rev-vdW-DF2 run on Ni(111) (clean surface), ordered monolayer of the alcohol C10H5F17O (R-OH → RO* + ½ H2, R = 1H,1H,2H,2H-perfluorodecyl), packing density 2.75 molecules/nm², 1 per supercell (remark: this kind of calculation missed its lab check; such changes were mostly too negative) finished: change in work function on coating = -0.19 eV
rev-vdW-DF2 run on bare hexagonal La2O3(0001), ordered monolayer of the amine C10H6F17N (R-NH2 → RNH2*, R = 1H,1H,2H,2H-perfluorodecyl), 2.99 molecules per nm², 2 per cell (remark: this kind of calculation missed its lab check; such changes were mostly too negative) finished: change in work function on coating (the step in the vacuum level, with no band bending) = -0.23 eV
BEEF-vdW on rev-vdW-DF2 geometries run on Al(111) (clean surface), ordered monolayer of the phosphonic acid C12H11O3P (R-PO(OH)2 → RPO3H* + ½ H2, R = biphenyl-4-yl), packing density 4.15 molecules/nm², 2 per supercell (remark: this kind of calculation missed its lab check; such changes were mostly too negative; a thicker slab binds a little more weakly; a proton has passed between the heads, so the equation gives their average form) finished: change in work function on coating = -1.74 eV
r2SCAN+rVV10 on rev-vdW-DF2 geometries run on bare RuAl(110), ordered monolayer of the amine C10H6F17N (R-NH2 → RNH2*, R = 1H,1H,2H,2H-perfluorodecyl), 3.19 molecules per nm², 2 per cell (remark: this kind of calculation missed its lab check; r2SCAN+rVV10's magnetism here may be an artefact; such changes were mostly too negative) finished: change in work function on coating = -1.14 eV
r2SCAN+rVV10 on rev-vdW-DF2 geometries run on hexagonal 4H-SiC(0001) with one OH per top-layer Si, ordered monolayer of the aminosilane C10H16F9NSi (O-H* + R-SiMe2(NMe2) → O-SiMe2R* + HNMe2, R = 1H,1H,2H,2H-perfluorohexyl), packing density 2.44 molecules/nm², 1 per supercell (remark: this kind of calculation missed its lab check; on the hexagonally stacked one of this polytype's two terraces; such changes were mostly too negative; the uncoated slab has two close forms, which differ in work function) finished: change in work function on coating (the step in the vacuum level, with no band bending) = 0.96 eV
BEEF-vdW on rev-vdW-DF2 geometries run on unpassivated (010) face of β-Ga₂O₃, ordered monolayer of the phosphonic acid C6H7O3P (R-PO(OH)2 → RPO3H* + H*, R = phenyl, H* on a surface anion), packing density 2.91 molecules/nm², 2 per supercell (remark: this kind of calculation missed its lab check; such changes were mostly too negative; protons moved, so the layer isn't quite the equation's product; includes a rearrangement of the surface) finished: change in work function on coating (the step in the vacuum level, with no band bending) = -1.03 eV
rev-vdW-DF2 run on bare anatase TiO2(101), ordered monolayer of the carboxylic acid C12H24O3 (R-COOH → RCOO* + H*, R = 11-hydroxyundecyl, H* on a surface anion), 5.17 molecules per nm², 2 per cell (remark: this kind of calculation missed its lab check; such changes were mostly too negative) finished: change in work function on coating (the step in the vacuum level, with no band bending) = -0.11 eV
optB88-vdW on rev-vdW-DF2 geometries run on bare tetragonal SrTiO3(001), SrO-ended, ordered monolayer of the carboxylic acid C9H18O2 (R-COOH → RCOO* + H*, R = octyl, H* on a surface anion), packing density 3.3 molecules/nm², 1 per supercell (remark: this kind of calculation missed its lab check; such changes were mostly too negative) finished: change in work function on coating (the step in the vacuum level, with no band bending) = 1.51 eV